{"formula": "WRe3Fe4P4", "sg": "Pmc21, #26", "xc": "DFT (r2SCAN)", "crystal density [g/cm³]": 12.90, "E_coh per atom [eV atom⁻¹]": 5.50, "electronic density of states at the Fermi level N(EF) [per eV per atom]": 0.341}
{"formula": "Sn6As4OS", "sg": "Pm, #6", "case": "(310) face", "xc": "DFT (r2SCAN)", "remark": "perhaps lowered by a distortion", "E_surf [J/m²]": 0.3}
{"formula": "Ta3SnB", "sg": "Cmcm, #63", "xc": "DFT (r2SCAN)", "modulus of rigidity [GPa]": 88, "Young's modulus (Y) [GPa]": 223}
{"formula": "AgTe", "sg": "Pmmn, #59", "xc": "rev-vdW-DF2", "area-averaged γ of the equilibrium crystal shape (ECS) [J/m²]": 0.33, "fractional area of the dominant set of symmetry-equivalent faces on the Wulff polyhedron [%]": 41, "flatness of the Wulff construction": 1.57, "elongation of the equilibrium crystal shape": 1.56, "degree of sphericity of the equilibrium crystal habit": 0.84, "formation energy of a 5 nm nanoparticle [eV atom⁻¹]": 0.070}
{"formula": "Li12Zr4Nb4Te7SeO48", "sg": "P1, #1", "xc": "r2SCANh", "calculated electronic band gap [eV]": 3.4}
{"formula": "K3ScBr6", "sg": "R-3, #148", "xc": "hybrid DFT (HSE06)", "calculated smallest valence-to-conduction band separation at the same k-point [eV]": 4.83, "calculated Eg^SOC [eV]": 4.71}
{"formula": "Cs2Ge2SiO7", "sg": "Cc, #9", "xc": "r2SCAN+rVV10", "crystal density [g/cm³]": 4.44, "signed distance to the hull of all other phases (positive above) [meV/atom]": 27, "E_coh per atom [eV atom⁻¹]": 5.11}
{"formula": "Zr2NbC3", "sg": "Immm, #71", "xc": "DFT (r2SCAN)", "V/N [Å3/atom]": 12}
{"formula": "LiCu4In", "sg": "F-43m", "xc": "DFT (r2SCAN)", "enthalpy of formation [eV atom⁻¹]": -0.1}
{"formula": "Sr7Ag7CuCd(AsO4)8", "sg": "Cm, #8", "xc": "hybrid DFT (HSE06)", "enthalpy of formation [eV atom⁻¹]": -1.6}
{"formula": "Ba2Bi2O5", "sg": "P21/c, #14", "case": "(100) face", "xc": "r2SCAN+rVV10", "CBM depth below vacuum (semi-local functional) [eV]": 2.76, "semilocal ionization energy [eV]": 4.94}
{"formula": "LiAg3PbTiO6", "sg": "C2, #5", "xc": "DFT (r2SCAN)", "net spin moment [μB/atom]": 0.0}
{"formula": "Ti4Ru3", "sg": "R-3, #148", "case": "(02-21) face", "xc": "DFT (r2SCAN)", "E_surf [J/m²]": 2.7}
{"formula": "Y3C2", "sg": "P-3m1, #164", "xc": "r2SCAN+rVV10", "calculated electronic band gap [eV]": 0.0}
{"formula": "MgSi2C2", "sg": "R-3m, #166", "xc": "DFT (r2SCAN)", "V/N [Å3/atom]": 11}
{"formula": "PaAl3", "sg": "Pm-3m, #221", "case": "compare: structure", "xc": "PBEsol against the same structure relaxed again", "PBEsol energy above the lower-energy polymorph reported for this attempt [meV/atom]": 12}